Computed values

Compound; Space group; Case; Theory; a_iso(¹⁴N) [MHz]; Axial part b of the ¹⁴N hyperfine interaction (A∥ = a_iso + 2b) [MHz]; ¹⁴N nuclear quadrupole coupling constant [MHz]; net spin within the atom's Voronoi cell [electrons]
wurtzite AlN; P6_3mc, no. 186; point defect Ag_{Al}, charge 0, spin 1, about C1 symmetry, nucleus: N with 3 Al at 1.88 Å and 1 Ag at 2.17 Å, 3.42 Å from the atom with the most spin; PBEsol on HSE06 geometries; 7.75; 8.17; 3.22; 0.360
wurtzite GaN; P63mc; Re on Ga's site, charge +3, spin 1/2, about Cs symmetry, nucleus: N with 1 Re at 1.87 Å and 3 Ga at 2.05 to 2.11 Å, 1.87 Å from the atom with the most spin, mean of 2 alike; DD-PBE0 on HSE06 geometries; -1.42; 3.17; -0.69; 0.050
BN; F-43m, no. 216; substitutional vanadium impurity at the boron site, charge -1, spin 3/2, about C3v symmetry, nucleus: N with 3 B at 1.50 to 1.51 Å and 1 V at 1.86 Å, 1.86 Å from the atom with the most spin, mean of 3 alike; PBEsol on HSE06 geometries; -2.46; -0.28; -2.06; 0.040
β-Si3N4; -; Mg_{Si}–Ti_{Si} center, charge -1, spin 1/2, about C1 symmetry, nucleus: N with 2 Si at 1.74 Å and 1 Mg at 2.02 Å, with the most spin; PBEsol on HSE06 geometries; 13.2; 25.8; 3.25; 0.538